DFT results

| compound | case | theory | remark | Ru-O distance in the transition state (breaking bond) [Å] | magnitude of the transition state's imaginary frequency (rigid slab) [cm-1] | net Bader charge on the adsorbate in the transition state [e] | zero-point correction to the forward barrier [eV] |
|---|---|---|---|---|---|---|---|
| reaction Ru(CH3C(O)CHC(CH2)O)(acac)2* → Ru(acac)2* + CH3C(O)CHC(CH2)O* on Ru(0001) | acac: acetylacetonate | rev-vdW-DF2 | close to its periodic image, so may depend on the cell's size; the barrier may be too low, as DFT didn't follow the whole path | 2.77 | 55 | -2.06 | -0.02 |